First-principles data

* (001) Ti3Rh surface [Cmcm], 13.1 Å thin film: rev-vdW-DF2 density of states within about 0.2 eV of the Fermi level 1.218 states/eV per atom
* BaCuSnSb [Cmcm]: DFT (PBEsol) density of states within about 0.2 eV of the Fermi level 0.384 states/eV per atom, shear modulus (Hill average) 24.90 GPa, Young's modulus (Hill average) 64.70 GPa, Poisson's ratio (Hill average) 0.299, longitudinal speed of sound in a polycrystal 3.542 km/s, transverse speed of sound in a polycrystal 1.896 km/s
* (100) W2NiP3 surface [C2/m], 6.1 Å thin film: HSE06 hybrid DFT density of states within about 0.2 eV of the Fermi level 0.493 states/eV per atom
* (110) MgSc2Ir surface [P4/mmm], 17.6 Å thin film: HSE03 (remark: doubtful) density of states within about 0.2 eV of the Fermi level 0.492 states/eV per atom